First-principles data

Task: estimate the r2SCAN result for the (105) surface of Co₂YSi₂ in #139 (spin-restricted).
Answer: work function 3.88 eV

Q: What does HSE06 give for Tb₁₉As₇Se₁₈ in #1 (remark: 4f levels left out)?
A: The calculated band gap is 0.95 eV.

Task: estimate the r2SCAN+U result for Mo₂WO₆ in #87.
Answer: bulk modulus 101 GPa

Task: estimate the r2SCAN result for YTi30C31 in R-3.
Answer: calculated band gap 0.00 eV

Q: What does r2SCAN+U give for MnGa₂O₄ (manganese gallate) in #148 (remark: the magnetic order is undecided)?
A: The largest atomic moment is 4.07 μB, the magnetisation is 0.60 T and the lead of parallel spins over the best other order is 0.0 meV per magnetic atom.
Measurements on MnGa2O4 (cubic, Fd-3m) find an ordered moment of 3.6 μB (for Mn, 4.2 K).

Task: estimate the r2SCAN result for In8W7Se22 in P-6.
Answer: volume 27.7 Å³/atom

Task: estimate the LDA result for SnRu₃ in #63.
Answer: volume 14.8 Å³/atom

Task: estimate the derived from a search for surface states (r2SCAN) result for Mg₂CaAsP in #13.
Answer: share of the crystal's semilocal gap that the face keeps 100 %

Task: estimate the r2SCAN result for TcCuO₄ in #14.
Answer: energy of formation -1.19 eV/atom

Q: What does r2SCAN give for the (110) surface of Cd3Sb2O6 in Pbam?
A: The ionization energy is 5.90 eV.

Task: estimate the r2SCAN result for Cu₂AsSe₃ in #43.
Answer: energy of formation -0.13 eV/atom

Q: What does HSE06 give for Cd₅Mg₃O₈ in #166?
A: The calculated band gap is 1.63 eV.

Task: estimate the HSE06 result for RuAsP in #14.
Answer: calculated band gap 1.01 eV
When RuAsP (phase not stated) is measured, the optical gap is 0.8 eV (298 K, approximate, sintered powder, diffuse reflectance).

Q: What does HSE06 give for Y₆BaK₄S₁₂ in #12?
A: The calculated band gap is 3.24 eV.

Task: estimate the r2SCAN+rVV10 result for LaNaSe₂ in #12.
Answer: bulk modulus 42 GPa

Task: estimate the RPA, on RPBE's structures result for the (0001) surface of SnInNi₃S₂ in #166 (sites: 2).
Answer: adsorption energy of CO in the RPA -0.18 eV